Crystal; Space group; Theory; Remark; Mixing enthalpy with respect to Im3̄m LiCa₄B₃N₆ and Im3̄m LiMg₄B₃N₆ [meV atom⁻¹]
LiCa3MgB3N6; R-3m; DFT (LDA); doubtful: it includes the strain energy of another functional's geometry; -8.236